Calculated properties

Compound  Space group  Case  Functional  Remark  Result
H/Si(100)-(2×1) at 1 ML coverage (one H on each dimerized Si)  -  band of the bend of SiH bonded to three Si (mixed with the symmetric Si-C stretch of CH3 bonded to Si; 2 modes per cell) at the reacting site after the step Si-H* + SiMe3Cl → Si-SiMe3* + HCl, cell area 1.2 nm²  r²SCAN+rVV10  the product may have lower forms  harmonic wavenumber (intensity-weighted mean) 610 cm-1; harmonic wavenumber with D in place of H 453 cm-1
fluorinated monoclinic HfO2(-111), with 18.3 F per nm²  -  etch step *HfF4 + *O + HF(g) + HF(g) → *HfF4-F + *O-H + HF(g) (HF splitting its H-F bond over HfF4 and O, with a second HF as the proton's relay), at a site where one Hf atom starts bonded to O at 1.96, O at 1.98, O at 2.22, F at 2.01, F at 2.05, F at 2.14, F at 2.34 Å, 1.31 nm² cell  ωB97M-V//r²SCAN+rVV10  not checked against measurements; a better way to the gas may need less; the surface is metastable, as it has a lower form  overall barrier (largest rise from any state to a later one, desorption included) 1.81 eV
gaseous Ge(NMe2)3  -  name: tris(dimethylamido)germanium  binary-encounter-Bethe (BEB) theory on G0W0 levels//ωB97X-D3(BJ)  not checked against measurements  electron-impact ionization rate coefficient (Maxwellian electrons, kT = 2 eV) 1.5e-15 m³/s; electron-impact ionization rate coefficient (Maxwellian electrons, kT = 3 eV) 9e-15 m³/s; electron-impact ionization rate coefficient (Maxwellian electrons, kT = 5 eV) 4.8e-14 m³/s; electron-impact ionization rate coefficient (Maxwellian electrons, kT = 10 eV) 2.3e-13 m³/s
wurtzite zinc oxide  P63mc, hexagonal  rhodium at the zinc position (Rh_Zn), charge +2, spin 1/2, about Cs symmetry, nucleus: Zn with 4 O at 1.94 to 2.00 Å, 3.4 Å from the atom with the most spin, mean of 2 alike  r²SCAN on HSE06 geometries  -  quadrupole coupling eQVzz/h of ⁶⁷Zn 17.9 MHz; net spin on the atom (in its Voronoi cell) 0.013 electrons
zeta-niobium pentoxide  -  iron at an interstitial site (Fe_i)  DD-RSH-CAM  -  distance from the Fe atom to its nearest neighbour, O (charge +6) 1.91 Å; distance from the Fe atom to its nearest neighbour, O (charge +3) 1.93 Å; distance from the Fe atom to its nearest neighbour, O (charge +2) 1.97 Å; distance from the Fe atom to its nearest neighbour, O (charge +1) 1.95 Å; distance from the Fe atom to its nearest neighbour, O (charge 0) 1.95 Å
bare (111) surface of cubic bixbyite Y2O3  -  C atom (in C3H9Si; bonded to 3 H and Si; one of 2 alike) of reacted SiMe3Cl (split into C3H9Si (on O and Y) and Cl (on Y)), areal coverage of 0.52 per square nanometer  r²SCAN ΔSCF on r²SCAN+rVV10 geometries  its lab check passed, but had no case like this; other products may be lower  core-level C 1s binding energy (from the vacuum level of the adsorbate-free surface, calibrated to one measured line) 288.90 eV
R3m-phase InGaZnO4 doped on the In site at V/(V + In) = 11.1 at.% (1.4×10²¹ V atoms/cm³)  -  Ga and Zn on separate crystal planes, periodically arranged neutral dopants, cell fixed to the undoped r2SCAN one, site point group m, spin-orbit interaction omitted  r2SCAN  not checked against measurements; another form is close in energy, and other methods may prefer it; the relaxation didn't fully converge  calculated mean energy of the majority-spin impurity band in the gap (above the valence band edge) 1.54 eV; calculated bottom of the majority-spin impurity band in the gap (above the valence band edge) 1.47 eV; calculated top of the majority-spin impurity band in the gap (above the valence band edge) 1.61 eV; filling of the majority-spin impurity band in the gap 100 %; share on V of the majority-spin impurity band in the gap 86 %; share on V's neighbors of the majority-spin impurity band in the gap 7 %
one Ir_Si substitutional defect at 4.5 Å depth under the h-MoSi2(10-11) surface with Si termination  -  -  rev-vdW-DF2  this method missed its lab check on pure metals  substitution energy (Ir taken from solid Ir, Si returned to solid Si) 1.76 eV
a-Hf2Si2O5N2  -  reaction Hf-N + H2 → Hf-H + H-N of one molecule with one Hf-N bond, one low-product-energy Hf–N bond of 2.05 Å, attacked Hf with 3 N and 3 O neighbours, leaving N with 1 Si and 2 Hf neighbours, bond angles of 116° and 130° to it at the leaving N  rev-vdW-DF2 on r²SCAN+rVV10 geometries  the same calculation in r2SCAN+rVV10 missed its lab check on reaction energies; a learned potential made the glass; other bonds change too; the search is unsure in glasses with a metal; the attacked bond doesn't fully break  reaction energy (from the free gas and the empty glass, negative if favourable) -0.29 eV
amorphous oxide of In and Ga in the atomic ratio 1:1  -  In atom (with a share of the trapped electrons; neighbours O at 2.14, 2.23 and 2.24 Å; nearest metal In at 2.93 Å; 2.0 Å from the defect) at an O vacancy with one H 3.7 Å away (charge -1; as H on metal; the missing O was bonded to 1 In and 2 Ga; the metals nearest to the vacant site are In at 1.5 Å, In at 2.0 Å, In at 2.4 Å, In at 3.3 Å and Ga at 3.3 Å)  r2SCAN  not checked against measurements; a learned potential made the glass; it may ionize in a larger cell; metals trap two of the electrons, and in HSE06 such forms are almost never as stable as charge +1; without the cell's charged background, about 0.2 eV higher per unit of positive charge; with the core hole its sign may differ  initial-state In 1s binding-energy shift (relative to its element's mean in the defect-free film) 0.08 eV; initial-state In 1s binding-energy shift (relative to the same atom without the defect) -0.37 eV
one adsorbed N atom on an Nb(100) substrate  -  -  r²SCAN+rVV10  not checked against measurements  adsorption energy from the free atom (negative if bound) -8.414 eV
amorphous oxide of In and Zn in the atomic ratio 2:1  -  Zn atom (bonded to 3 O and 1 H; to 4 O without the defect; 1.72 Å from the defect) at an O vacancy holding one H (charge +1; as H on metal; the missing O was bonded to 2 In and 2 Zn; nearest metals Zn at 1.8 Å, Zn at 2.0 Å, In at 2.1 Å, In at 3.0 Å and In at 3.7 Å)  LAK on r²SCAN geometries  such values missed their lab check; a learned potential made the glass; includes a lasting rearrangement of the glass  quadrupole coupling C_Q of ⁶⁷Zn 21.1 MHz
the reaction Ti(N(CH3)2)(NH3)(Cp)* → Ti(N(CH3)2)(Cp)* + NH3* on N/Ti-terminated TiN(100)  -  -  RPBE//rev-vdW-DF2  the top lies below the separated reactants or products  activation barrier from the adsorbed reactant -0.02 eV
4H-silicon carbide  -  vacancy-oxygen pair (V_C–O_C), on a hexagonal C lattice site and a quasi-cubic C lattice site, respectively, total spin moment 0 μB in the +2 charge state and 1 μB in the +1 charge state  r2SCAN  such values missed their lab check  relaxation energy (charge +2, from the geometry of charge +1) 0.50 eV; Huang Rhys factor (charge +2, from the geometry of charge +1) 12; effective phonon energy (charge +2, along the +2/+1 configuration coordinate) 38 meV; relaxation energy (charge +1, from the geometry of charge +2) 0.56 eV; Huang Rhys factor (charge +1, from the geometry of charge +2) 12; effective phonon energy (charge +1, along the +2/+1 configuration coordinate) 42 meV
F⁻-induced Ge-Si bond rupture with NH4⁺ present in the Ge(SiH3)3-SiH3 cluster model of SiGe in aqueous media  -  direct reaction with 1 M pre-associated etchant without forming an adduct, 3 extra explicit solvent waters  PBE0-D3(BJ)/SMD//B3LYP-D4  this method missed its lab check; the change with temperature is unreliable; a lower path may exist; ωB97M-V's barriers for Ge and SiGe are far above those from measured etch rates  log10 of the Eyring rate per bond in s⁻¹ (80 °C, 1 mol/L of preassociated etchant) -17.9
amorphous oxide of In and Zn in the atomic ratio 1:2  -  O atom (neighbours Zn at 1.91 Å (which has 4 O), Zn at 1.93 Å (4 O), In at 2.15 Å (5 O); 3.14 Å from the defect) at an O vacancy (charge +2; the missing O was bonded to 1 In and 3 Zn; nearest metals Zn at 2.5 Å, In at 2.8 Å, Zn at 2.9 Å, Zn at 3.0 Å and Zn at 3.1 Å), broadening of 1 eV, energy axis shifted so the ZnO peak matches experiment  r²SCAN with a full core hole  not checked against measurements; a learned potential made the glass  peak cross-section of the O K-edge absorption (1st of 4 peaks) 0.86 Mb; peak cross-section of the O K-edge absorption (2nd of 4 peaks) 0.52 Mb; peak cross-section of the O K-edge absorption (3rd of 4 peaks) 0.52 Mb; peak cross-section of the O K-edge absorption (4th of 4 peaks) 0.55 Mb